Simulation summary

Compound & Space group & Method & Crystal density [g/cm^3] & Energy relative to competing phases [meV atom⁻¹] \\
\hline
CuNOF$_4$ & I4cm & r2SCAN+U+rVV10 & 3.12 & 46 \\